Q: What does rev-vdW-DF2 give for Zn₂MgCdTe₄ [Pm] (remark: doubtful: it includes the strain energy of another functional's geometry)?
A: The energy of mixing from CdZn3Te4 and CdMg3Te4 in the Pm structure is 11.88 meV/atom.